Calculated properties

Within ωB97X-D3(BJ), gaseous c-C4H2F4⁺ (doublet, rearranged, cation of: 3,3,4,4-tetrafluorocyclobutene) is found to have a Hirshfeld atomic charge of each F of 0.05 e and a Hirshfeld spin population on each F atom of 0.08. gaseous Si2F6 (name: hexafluorodisilane) was studied in ωB97X-D3(BJ), where its Hirshfeld atomic charge of each F equals -0.17 e and its Hirshfeld atomic charge of each Si equals 0.52 e. gaseous CF3NO (name: trifluoronitrosomethane) was studied in ωB97X-D3(BJ), where its Hirshfeld atomic charge of each F equals -0.07 e, its Hirshfeld partial charge on carbon equals 0.24 e, its Hirshfeld partial charge on nitrogen equals 0.02 e and its Hirshfeld partial charge on oxygen equals -0.06 e. gaseous 2-C5F8 (name: octafluoro-2-pentyne) was studied in ωB97X-D3(BJ), where its Hirshfeld atomic charge of each F equals -0.07 e, its least positive Hirshfeld partial charge among the carbon atoms equals -0.04 e and its most positive carbon Hirshfeld atomic charge equals 0.26 e. gaseous CF3CN (name: trifluoroacetonitrile) was studied in ωB97X-D3(BJ), where its Hirshfeld atomic charge of each F equals -0.05 e, its least positive Hirshfeld partial charge among the carbon atoms equals 0.06 e, its most positive carbon Hirshfeld atomic charge equals 0.26 e and its Hirshfeld partial charge on nitrogen equals -0.16 e.